HSE gives trigonal Ba3RuFe2O9 in P-3m1, trigonal a density of states within about 0.4 eV of the Fermi energy of 0.085 states/eV per atom, a spin polarisation of the electronic states near the Fermi level of 99.15 % and a maximum local spin moment of 3.945 μ_B.

r²SCAN gives an indium-on-platinum substitution in monoclinic Sr3CuPtO6 in C2/c, monoclinic (1 in 4) (remark: not the ground state) a total magnetic moment per cell of 3 μ_B and a maximum local spin moment of 0.584 μ_B.